Calculated properties

Compound, Case, Method, Remark, 0 K emission peak width (FWHM) for capture of a CBM electron by the +2 charge state [eV]
monoclinic HfO2, "carbon substitutional on oxygen, O site surrounded by 3 Hf atoms averaging 2.08 Å away, m_tot(q = +2) = 0 μB, m_tot(q = +1) = 1 μB, q = +2 not in its ground-state configuration", r2SCAN meta-GGA, one charge is never the lowest (negative U); the spin is unsure; a lower electronic state was found; such values missed their lab check, 0.53